At the r2SCAN+rVV10 level, zb-Al0.67Sc0.33N:Si with Si on 18.8% of cation sites and compensating cation vacancies on 6.25% (0 GPa, Al20Sc16Si9N48 quasirandom supercell, single configuration) (remark: not checked against measurements) shows a ΔE relative to wurtzite of 91.2 meV per formula unit.